With PBEsol, we obtain for a sheet of Cu2VS4 a workfunction of 5.9 eV.

With PBEsol, we obtain for the (001) TaNiGe surface [No. 62] (film 3.6 angstroms in thickness) a workfunction of 4.2 eV.

Calculations on As replacing Se (site 3 of 3) in a sheet of In4Se3S (1 of 12 replaced) with LDA (remark: doubtful) yield an ionization energy of 5.8 eV.

Calculations on Sn2Si4CGe5 [R3] with r2SCAN+SOC yield a density of states within about 0.4 eV of the Fermi energy of 0.099 states/eV per atom.